First-principles data

r2SCAN run on P substituting for Si at the Σ9 (221)[1-10] symmetric tilt grain boundary in fluorite CoSi2, Si substitutional site, 2.8 Å off the boundary plane, 1 solute/1.27 nm² (remark: not checked against measurements) finished: E_seg vs. substitutional solute in bulk CoSi₂ (E_seg < 0: segregation favored) = -0.14 eV
r2SCAN run on Cl substituting for Co at the coincidence interface of Si-terminated CoSi2(111) with Ta-terminated WC-type TaN(0001), solute substitution for Co at a distance of 1.5 Å from the interface plane, one solute per 0.86 nm², 7:12 surface-cell coincidence, 10.9° rotation, strain on TaN -2.2% and -2.2% (remark: not checked against measurements; an idealized interface, with no sites tried inside the TaN) finished: E_seg vs. substitutional solute in bulk CoSi₂ (E_seg < 0: segregation favored) = 0.75 eV
RPBE run on Co substituting for Si at the coincidence interface of Si-terminated CoSi2(111) with N-terminated wurtzite AlN(000-1), one antisite atom per 1.10 nm², matched at 9:13 surface cells, rotated by 13.9°, AlN strained by 0.7% and 0.7% (remark: not checked against measurements; an idealized interface, with no sites tried inside the AlN; the antisite atom relaxes over 1 Å off that site) finished: segregation energy at the most stable site, relative to a substitutional site in bulk CoSi₂ (negative = favorable segregation) = -0.88 eV
r2SCAN run on S substituting for Co at the coincidence interface of Si-terminated CoSi2(111) with β-Si3N4(0001), solute replacing the most open Co atom, one per 0.49 nm², 4:1 surface-cell coincidence, 0° rotation, strain on Si₃N₄ -1.2% and -1.2% (remark: not checked against measurements; an idealized interface, with no sites tried inside the Si3N4) finished: E_seg vs. substitutional solute in bulk CoSi₂ (E_seg < 0: segregation favored) = -0.79 eV
RPBE run on S substituting for Co at the coincidence interface of Si-terminated CoSi2(111) with Si-terminated 3C-SiC(111), one solute atom per 1.10 nm², with SiC strained 1.5% and 1.5% to fit a 9:13 surface-cell match at 13.9° rotation (remark: not checked against measurements; an idealized interface, with no sites tried inside the SiC) finished: segregation energy at the most stable site, relative to a substitutional site in bulk CoSi₂ (negative = favorable segregation) = -0.60 eV
r2SCAN run on C replacing Si at the coincidence-lattice interface between Ru(0001) and Si-terminated CoSi₂(111), on the Si site 0.3 Å from the interface, 1 solute atom per 0.86 nm², 7:13 surface cell match, 5.2° rotation, Ru strained by 2% and 2% (remark: not checked against measurements; an idealized interface, with no sites tried inside the Ru; the solute relaxes over 1 Å off that site) finished: E_seg vs. substitutional solute in bulk CoSi₂ (E_seg < 0: segregation favored) = -1.28 eV
RPBE+D4 run on P substituting for Co at the coincidence interface of Si-terminated CoSi2(111) with two sheets of graphene, one solute atom per 1.10 nm², matched at 3:7 surface cells, rotated by 10.9°, graphene strained by 0.1% and 0.1% (remark: not checked against measurements; an idealized interface, with no sites tried inside the graphene) finished: segregation energy at the most stable site, relative to a substitutional site in bulk CoSi₂ (negative = favorable segregation) = -1.43 eV
r2SCAN run on S replacing Si at the coincidence-lattice interface between Ti(0001) and Si-terminated CoSi₂(111), substituting for Si on the interface plane, one solute atom per 0.86 nm², matched at 7:12 surface cells, rotated by 10.9°, Ti strained by -2.2% and -2.2% (remark: not checked against measurements; an idealized interface, with no sites tried inside the Ti; the partner has distorted; the host has moments that may be an artifact; the interface was relaxed in a higher electronic state) finished: E_seg vs. substitutional solute in bulk CoSi₂ (E_seg < 0: segregation favored) = -1.77 eV